formula & case & method & remark & interaction energy (1.5 Å apart) [eV] & interaction energy (1.6 Å apart) [eV] & interaction energy (1.8 Å apart) [eV] & interaction energy (2 Å apart) [eV] & interaction energy (2.2 Å apart) [eV] & interaction energy (2.4 Å apart) [eV] \\
\hline
an isolated pair of neutral Cr and In atoms & lowest electronic state found, relative to the separate atoms & scalar-relativistic CCSD(T) & not checked against measurements & 20.44 & 13.69 & 5.843 & 2.203 & 0.175 & -0.689 \\